Al<sub>4</sub>As<sub>3</sub>N [Pm-3m]
functional: HSE06
calculated band gap E<sub>g</sub>: 0.0 eV